Simulation summary

amorphous In-Zn oxide (In:Zn = 1:5), Zn atom (bonded to 4 O; 3.56 Å from the defect) at an O vacancy (charge +2; the missing O was bonded to 1 In and 3 Zn; nearest metals Zn at 2.0 Å, Zn at 2.2 Å, Zn at 2.5 Å, In at 2.6 Å and In at 3.3 Å) by r2SCAN (remark: not checked against measurements; a learned potential made the glass; without the cell's charged background, about 0.2 eV higher per unit of positive charge; with the core hole its sign may differ) => initial-state Zn 1s core-level binding energy shift relative to the Zn average in the defect-free film 0.34 eV, initial-state chemical shift of the Zn 1s XPS binding energy from the same atom's defect-free value 0.13 eV
amorphous Ga-Zn oxide (Ga:Zn = 1:2), Zn atom (bonded to 4 O; 3.61 Å from the defect) at interstitial H (charge -1; as a hydroxyl; nearest metals Ga at 2.3 Å, Ga at 2.5 Å, Ga at 2.5 Å, Zn at 3.0 Å and Zn at 3.5 Å) by r2SCAN (remark: not checked against measurements; a learned potential made the glass; metals trap two of the electrons, and in HSE06 such forms are almost never as stable as charge +1; without the cell's charged background, about 0.2 eV higher per unit of positive charge; with the core hole its sign may differ) => initial-state Zn 1s core-level binding energy shift relative to the Zn average in the defect-free film -0.19 eV, initial-state chemical shift of the Zn 1s XPS binding energy from the same atom's defect-free value 0.10 eV